Simulation summary

Within PET-OMAD-S (machine-learned potential), Sr2CdSi (space group Amm2) is found to have a bulk elastic modulus of 32 GPa.
Within PBEsol, Ti6IrBi (space group Pm-3) is found to have a bulk elastic modulus of 146 GPa.
LuAlB2O6 (space group R-3) was studied in PBEsol, where its bulk elastic modulus equals 184 GPa.
ordered Ba1.5Sr0.5PbS4 (space group C2) was studied in PBEsol, where its bulk elastic modulus equals 32 GPa.
Within SevenNet-l3i5+D3(BJ) (machine-learned potential), Sb3AsO4F4 (space group P1) (remark: doubtful: it relaxed to a cell whose proportions differ from the given one's by over 8%) is found to have a bulk elastic modulus of 14 GPa.
PdAuCoSn2 (space group P3m1) was studied in PBEsol, where its bulk elastic modulus equals 135 GPa.
TiTaMo2 (space group Pmmm) was studied in SevenNet-l3i5 (machine-learned potential), where its bulk elastic modulus equals 192 GPa.
YNbS4 (space group P2/c) was studied in PBEsol, where its bulk elastic modulus equals 79 GPa.
Within PET-OMat-S+D3(BJ) (machine-learned potential), ordered Cs0.5K0.5LaO2 (space group P-6m2) is found to have a bulk elastic modulus of 67 GPa.
ordered Zn0.5Hg0.5InF5 (space group P-1) was studied in PET-MAD-S 1.6 (machine-learned potential), where its bulk elastic modulus equals 34 GPa.
ordered CsMg0.5Zn0.5AgSe2 (space group C222) was studied in PBEsol, where its bulk elastic modulus equals 21 GPa.
Lu5Co4Cu (space group P4/mmm) was studied in PET-OMat-S (machine-learned potential), where its bulk elastic modulus equals 92 GPa.
La2Rh4ZnGe3 (space group P-4m2) was studied in PBEsol, where its bulk elastic modulus equals 141 GPa.
ZnCd2O3 (space group Cmc21) was studied in SevenNet-0+D3(BJ) (machine-learned potential), where its bulk elastic modulus equals 112 GPa.
Within PET-MAD-S 1.6 (machine-learned potential), Ti5MoC3N3 (space group P3m1) is found to have a bulk elastic modulus of 271 GPa.
Within MACE-MPA-0 (machine-learned potential), La4Si3GeO14 (space group Pm) is found to have a bulk elastic modulus of 87 GPa.
Within PBEsol, BaY2O2 (space group I4/mmm) is found to have a bulk elastic modulus of 35 GPa.
Within HSE06, RuPd3 (space group Pm-3m) is found to have a bulk elastic modulus of 216 GPa.
Within PBEsol, RbAlPH (space group P63mc) is found to have a bulk elastic modulus of 41 GPa.
B4PAsSb2 (space group Amm2) was studied in PBEsol, where its bulk elastic modulus equals 125 GPa.
Pb3CdTe3S (space group Pmmm) was studied in SevenNet-l3i5 (machine-learned potential), where its bulk elastic modulus equals 42 GPa.
Within PBEsol, CuGe2P3 (space group Imm2) is found to have a bulk elastic modulus of 88 GPa. As measured, CuGe2P3 (E1, F-43m) has a bulk modulus of 86.7 GPa.
Pt2Cd3 (space group P-3m1) was studied in HSE06, where its bulk elastic modulus equals 107 GPa.
Within PBEsol, Mg2PdAg (space group P4/mmm) is found to have a bulk elastic modulus of 86 GPa.